compound, theory, remark, result
"loss of one H atom from adsorbed (CH3)3CN to the Mo(110) surface, leaving CH3C(CH2)(CH3)N* and H*", harmonic transition-state theory on optB88-vdW//rev-vdW-DF2, the same calculation in rev-vdW-DF2 missed its lab check on barriers, decadic logarithm of the forward rate coefficient in s⁻¹ at 200 °C 4.1; decadic logarithm of the forward rate coefficient in s⁻¹ at 300 °C 5.6; decadic logarithm of the forward rate coefficient in s⁻¹ at 400 °C 6.7; log10 of the reverse reaction rate per site in s⁻¹ at unit coverages and 300 °C 3.9
reaction [CH3][N]1[Si]2[N]([CH3])[C]12[CH3]* → cyclo[C(CH3)(NCH3)N(CH3)Si]* on Ir(111), harmonic transition-state theory on optB88-vdW//rev-vdW-DF2, "the same calculation in rev-vdW-DF2 missed its lab check on barriers; only an estimate, as no saddle converged; further bonds break past the saddle", decadic logarithm of the forward rate coefficient in s⁻¹ at 200 °C -1.8; decadic logarithm of the forward rate coefficient in s⁻¹ at 300 °C 0.4; decadic logarithm of the forward rate coefficient in s⁻¹ at 400 °C 1.9; base-10 logarithm of the reverse reaction rate constant in s⁻¹ at 300 °C 9.1
the reaction CHCHC* → CHC* + CH* on Ru(10-11), harmonic transition-state theory on rev-vdW-DF2, this method missed its lab check on barriers, decadic logarithm of the forward rate coefficient in s⁻¹ at 200 °C 7.8; decadic logarithm of the forward rate coefficient in s⁻¹ at 300 °C 8.7; decadic logarithm of the forward rate coefficient in s⁻¹ at 400 °C 9.4; log10 of the reverse reaction rate per site in s⁻¹ at unit coverages and 300 °C 2.0
reaction cyclo[CH2CH2CH2CH2CH2CH]* → cyclo[CH2CH2CH2CH2CHCH]* + H* on Si-terminated C49-TiSi2(021) (axes a < c < b), harmonic transition-state theory on optB88-vdW//rev-vdW-DF2, the same calculation in rev-vdW-DF2 missed its lab check on barriers, decadic logarithm of the forward rate coefficient in s⁻¹ at 200 °C -0.1; decadic logarithm of the forward rate coefficient in s⁻¹ at 300 °C 2.2; decadic logarithm of the forward rate coefficient in s⁻¹ at 400 °C 3.9; log10 of the reverse reaction rate per site in s⁻¹ at unit coverages and 300 °C 4.0
CHC(C)O(a) → CCO(a) + CH(a) on the rhodium (211) surface, harmonic transition-state theory on rev-vdW-DF2, this method missed its lab check on barriers, decadic logarithm of the forward rate coefficient in s⁻¹ at 200 °C 4.3; decadic logarithm of the forward rate coefficient in s⁻¹ at 300 °C 5.9; decadic logarithm of the forward rate coefficient in s⁻¹ at 400 °C 7.1; log10 of the reverse reaction rate per site in s⁻¹ at unit coverages and 300 °C 0.7
*SiBrI3 → *SiBrI2 + *I on NbSi2(10-12) (Si-terminated), harmonic transition-state theory on RPBE//rev-vdW-DF2, "it probably has a faster way to split; the reactant is unbound in this method, so this means little", decadic logarithm of the forward rate coefficient in s⁻¹ at 200 °C 12.1; decadic logarithm of the forward rate coefficient in s⁻¹ at 300 °C 12.1; decadic logarithm of the forward rate coefficient in s⁻¹ at 400 °C 12.2